Q: What does PBEsol give for Zn diffusion along the (11-24)[1-100] symmetric tilt grain boundary in hcp Ru (remark: the same calculation in r2SCAN missed its lab check)?
A: The segregation energy from the energetically most favorable site in bulk ruthenium (negative if exothermic) is -0.75 eV.